pristine Ag(111) slab, band of the rock of CH3 bonded to N (the 2nd highest in wavenumber of 3 such; 2 modes per cell) at the reacting site after the step SiMe3(NMe2) → SiMe3* + NMe2*, slab model with a cell area of 1.2 nm²
functional: PBEsol
remark: such values missed their lab check in r2SCAN+rVV10; the product may have lower forms
intensity-weighted band centre (harmonic): 1057 cm^-1

(NH2 + H)/Si(100)-(2×1) with one pair on every dimer and all pairs oriented alike along the row, band of the symmetric C-H stretch of CH3 bonded to C (3 modes per cell) at the reacting site after the step N-H* + Hf(NEtMe)4 → N-Hf(NEtMe)3* + HNEtMe, slab model with a cell area of 1.2 nm²
functional: rev-vdW-DF2
remark: not checked against measurements; the product may have lower forms
IR intensity per cell with the field normal to the surface: 21 km/mol

reaction TaCp(CO)4* + H* → Ta(CO)4* + CpH* on N-terminated ε-TaN(10-11)
functional: harmonic transition-state theory on rev-vdW-DF2
remark: this method missed its lab check on barriers; only an estimate, as no saddle converged
common logarithm of the rate constant of the forward reaction in s⁻¹ per site, at 200 °C and unit coverages: 4.5
common logarithm of the rate constant of the forward reaction in s⁻¹ per site, at 300 °C and unit coverages: 6.2
common logarithm of the rate constant of the forward reaction in s⁻¹ per site, at 400 °C and unit coverages: 7.4
log10 of the reverse rate coefficient in s⁻¹ per surface site at 300 °C, for unit coverages of the reacting species: -5.0

wet-etch step in which aqueous OH⁻ breaks the Si-O bond of the SiO2 cluster model Si(OH)2F-OSiH3, associative pathway, 6 additional explicit waters, etchant concentration 1 mol/L
functional: ωB97M-V/C-PCM//B3LYP-D4
remark: this method missed its lab check
Gibbs free energy of association of the separated reactants into the reactant complex at 25 °C: -32.2 kJ mol⁻¹
first transition-state free energy referenced to the reactants at infinite separation (silicon–oxygen bond formation, 25 °C): 16.3 kJ mol⁻¹
relative free energy ΔG of the adduct IM1 at 25 °C (separated reactants taken as zero): 15.9 kJ mol⁻¹
Gibbs free energy of the second intermediate (adduct) relative to the separated reactants at 25 °C: 23.3 kJ mol⁻¹
G_rel of the 3rd intermediate (adduct, T = 25 °C, zero at isolated reactants): -32.9 kJ mol⁻¹
Gibbs free energy of the fourth transition state (Si-O bond cleavage) relative to the separated reactants at 25 °C: 12.2 kJ mol⁻¹

amorphous In2O3, In atom (neighbours O at 2.11, 2.14, 2.14, 2.19 and 2.35 Å; nearest metal In at 3.09 Å; 2.5 Å from the defect) at an O vacancy holding one H (charge 0; as H on metal; the missing O was bonded to 4 In; nearest metals In at 2.4 Å, In at 2.5 Å, In at 2.5 Å, In at 2.5 Å and In at 2.6 Å)
functional: HSE06 on r²SCAN geometries
remark: a learned potential made the glass; it may ionize in a larger cell; this form is never the stable one in HSE06
s contribution to the local spin moment in the PAW sphere: 0.019 electrons
atomic p spin population (PAW sphere): 0.020 electrons
on-site d spin population (PAW sphere): 0.010 electrons

ZrB2 (P6/mmm), (10-10) surface, AlB2-type structure, 16.5 Å slab, with a stepped cut in a cell of 3.17 × 7.10 Å, for the Zr atom 1.53 Å below the outermost atom
functional: r2SCAN
remark: r2SCAN probably overstates the clean faces' magnetism
q_Bader: 1.55 e
nearest Zr–B separation: 2.347 angstrom
atomic magnetic moment: 0.03 Bohr magnetons

aminated (001) surface of monoclinic HfO2 with 3.8 bridging NH2 and 3.8 bridging OH groups per nm², surface Hf atom (bonded to 5 O and N, and to F of the adsorbate; 1.3 Å below the adsorbate-free surface's top heavy atom) beside reacted F2 (split into F (on N) and F (on Hf)), θ = 0.95 nm⁻²
functional: r²SCAN+rVV10
remark: the surface is metastable, as it has a lower form; other products may be lower
minimum Hf–O bond length: 2.00 angstrom
max. Hf-O bond distance: 2.21 angstrom
Hf–N bond length: 2.41 angstrom
d(Hf–F_ads): 2.14 angstrom

the Mo adatom on Si-terminated C11b MoSi2(112), top atoms shifted to the lowest form found in the cut's own cell
functional: RPBE
remark: not checked against measurements; may depend on the cell's size; uses lower magnetic states in which it wasn't relaxed; this form of the face wouldn't be stable in equilibrium; may not be converged with the cell's size
effective formation energy for the stoichiometric composition of the bulk at 300 °C, relative to that bulk: 1.99 eV

hexagonal titanium silicon carbide (Ti3SiC2) (P63/mmc), O at a vacancy trap on the Ti sublattice, minimum-energy site among the crystallographically distinct Ti positions
functional: r2SCAN
remark: not checked against measurements; the lowest interstitial has a host atom off its site, which may take a high barrier to reach; the lone vacancy reconstructs, with one Si atom moved from its own site to a site of Ti
log10 of the vacancy-to-host-atom ratio at which half of the oxygen is trapped at 100 °C: -18.6
log10 of the vacancy-to-host-atom ratio at which half of the oxygen is trapped at 400 °C: -10.3
log10 of the vacancy-to-host-atom ratio at which half of the oxygen is trapped at 800 °C: -6.4

elementary step Ir(CH2CHCH2)3* → Ir(CH2CHCH2)2(CH2CHCH)* + H* on H-covered Ir(211) with 5.5 preadsorbed H atoms per nm², periodic surface cell of 1.82 square nanometres
functional: optB88-vdW//rev-vdW-DF2
remark: the same calculation in rev-vdW-DF2 missed its lab check on clean surfaces' barriers; the barrier may be too high, as the path starts above the reactants' lowest state; any barrier to entering the layer is left out
ETS relative to the gas-phase reactant: -2.75 eV

the reaction NiCp(NO)* → Ni(cyclo[CCHCHCHCH])(NO)* + H* on Si-terminated NiSi2(111) precovered with 2.6 N(CH3)2 per nm², 1.15 nm² cell
functional: RPBE//rev-vdW-DF2
remark: the barrier may be too low, as DFT didn't follow the whole path
ETS relative to the gas-phase reactant: 2.47 eV

hexagonal lanthanum oxide, La-site Hf neighboring La-site Zr (Hf(La)–Zr(La)), most stable geometry for each charge state
functional: HSE06
remark: not checked against measurements
V_rel (q = -1, EF = VBM): -6.9 Å3
relaxation volume for q = -1, EF at the CBM: -7.8 Å3

amorphous Ga-Zn-O with Ga:Zn = 5:1, Ga atom (with a share of the trapped electrons; neighbours O at 1.92, 1.92, 1.93 and 2.33 Å; nearest metal Ga at 2.41 Å; 1.76 Å from the defect) at an O vacancy (charge 0; the missing O was bonded to 3 Ga and 1 Zn; nearest metals Ga at 1.4 Å, Ga at 1.8 Å, Zn at 2.6 Å, Ga at 2.8 Å and Ga at 3.5 Å)
functional: r²SCAN ΔSCF
remark: not checked against measurements; a learned potential made the glass; includes a lasting rearrangement of the glass
ΔBE(Ga 2p) relative to the Ga mean in the defect-free film: -0.66 eV

the reaction AlH(acac)* → AlH* + acac* on Al/Cu-terminated η2-CuAl(001) (axes b < c < a), acac: acetylacetonate
functional: harmonic transition-state theory on optB88-vdW//rev-vdW-DF2
remark: the same calculation in rev-vdW-DF2 missed its lab check on barriers; a much lower path may exist; DFT didn't follow the whole path
log10(k1/s⁻¹), forward step, T = 200 °C: -2.3
log10(k1/s⁻¹), forward step, T = 300 °C: 0.7
log10(k1/s⁻¹), forward step, T = 400 °C: 2.9
log10 of the reverse rate coefficient in s⁻¹ per surface site at 300 °C, for unit coverages of the reacting species: 6.7

single In adatom at an A step (with a square microfacet) of Cu(111)
functional: transition-state theory on RPBE with r²SCAN+rVV10's prefactor
remark: the same calculation in r2SCAN+rVV10 missed its lab check on barriers
hopping rate per path for step descent at 25 °C: 2.3e+08 s⁻¹
hopping rate per path for step descent at 100 °C: 1.2e+09 s⁻¹
hopping rate per path for step descent at 250 °C: 7.8e+09 s⁻¹
hopping rate per path for step descent at 400 °C: 2.2e+10 s⁻¹

tetragonal copper dialuminide (CuAl2) (I4/mcm), Os diffusing by the vacancy mechanism, replacing aluminum, with an aluminum-site vacancy as its partner
functional: PBEsol on r²SCAN geometries
remark: not checked against measurements
impurity–vacancy binding energy (positive if attractive): 0.22 eV

amorphous InGaZnO_x (In/Ga/Zn molar ratio 3/1/1), O atom (bonded to 3 In and 1 Zn at 1.93 to 2.20 Å), quenched sample no. 6, free of defects
functional: r2SCAN
remark: such values missed their lab check; a learned potential made the glass
¹⁷O C_Q: 2.47 MHz
EFG asymmetry parameter η: 0.21

amorphous Ga-Zn-O with Ga:Zn = 1:5, O atom (bonded to 1 Ga and 2 Zn; 3.54 Å from the defect) at interstitial H (charge -1; as a hydroxyl; nearest metals Zn at 2.5 Å, Zn at 2.5 Å, Zn at 2.6 Å, Zn at 2.6 Å and Zn at 2.9 Å)
functional: r2SCAN
remark: not checked against measurements; a learned potential made the glass; it may ionize in a larger cell; metals trap two of the electrons, and in HSE06 such forms are almost never as stable as charge +1; includes a lasting rearrangement of the glass; without the cell's charged background, about 0.2 eV higher per unit of positive charge; with the core hole its sign may differ
O 1s BE shift (initial state only) vs. mean O BE of the defect-free film: -0.20 eV
initial-state chemical shift of the O 1s XPS binding energy from the same atom's defect-free value: -0.17 eV

α-cristobalite SiO2(101) with a single-silanol density of 4.9 nm⁻², band of the torsion of OH bonded to Si (one mode per cell) at the reacting site before the step Hf-O-H* + SiCl4 → Hf-O-SiCl3* + HCl (earlier: HfCl4 binds at O-H and loses Cl as HCl, then H2O replaces the grafted group's Cl with OH, releasing HCl (three times)), slab model with a cell area of 1.6 nm²
functional: rev-vdW-DF2
remark: such values missed their lab check in r2SCAN+rVV10
harmonic frequency: 798 cm^-1

cubic osmium monosilicide (OsSi) (Pm-3m), unsupported (111) film with a thickness of 0.76 nm, made, 9-atomic-layer slab, Si termination on both surfaces, 300 K, current ∥ [10-1]
functional: PBEsol on rescaled r²SCAN geometries
remark: not checked against measurements
Sharvin conductance per width GSh/W at a Fermi-level offset of -0.2 eV: 7.88 G₀/nm
Sharvin conductance per width GSh/W at a Fermi-level offset of -0.1 eV: 6.66 G₀/nm
Sharvin conductance per width GSh/W at a Fermi-level offset of +0.1 eV: 5.53 G₀/nm
Sharvin conductance per width GSh/W at a Fermi-level offset of +0.2 eV: 4.11 G₀/nm

beta-gallium oxide, Ga-site Be neighboring a H interstitial (Be(Ga)–H(i)), charge +1, spin 1/2, on the Ga site with 4 O at a mean 1.84 Å, about C1 symmetry, nucleus: Ga with 6 O at 1.91 to 2.11 Å, 2.11 Å from the atom with the most spin
functional: HSE06
remark: the isotropic part lacks core polarization
smallest-magnitude principal value of the ⁶⁹Ga hyperfine tensor: -33.7 MHz
⁶⁹Ga principal hyperfine coupling constant (second largest in magnitude): -34.0 MHz
largest-magnitude principal value of the ⁶⁹Ga hyperfine tensor: -35.0 MHz

alpha-alumina (R-3c), Al-site Y neighboring an O vacancy defect (Y(Al)–v(O)), total magnetization (μB): 0 for q = +2, 1 for q = +1, metastable minimum for q = +1
functional: DD-r²SCAN
total mass-weighted distortion ΔQ (+2/+1): 1.67 amu^½ Å
largest atom displacement on changing charge state, +2/+1: 0.20 angstrom

amorphous InGaZnO4 with 6.9 OH per nm², band of the antisymmetric C-H stretch of CH3 bonded to Si (6 modes per cell) at the reacting site after the step O-H* + SiMe3(NMe2) → O-SiMe3* + HNMe2, 1.2 nm² cell
functional: r²SCAN+rVV10
remark: one small patch, and a learned potential made the glass; the product may have lower forms
mean bond distance of the stretching bonds: 1.095 angstrom
Cartesian interatomic force constant along the bond: 29.8 eV/Å²

La/Ga co-doped BaTiO3 perovskite (2 La replacing Ba and 2 Ga replacing Ti per 8 f.u.), one fully relaxed SQS supercell, Cm symmetry, apc ≤ bpc ≤ cpc
functional: LDA
remark: the same calculation in PBEsol on the r2SCAN+rVV10 structure missed its lab check
optical dielectric constant along the a axis: 6.07
high-frequency relative permittivity ε∞ in the b direction: 5.99
high-frequency relative permittivity parallel to the c axis: 5.99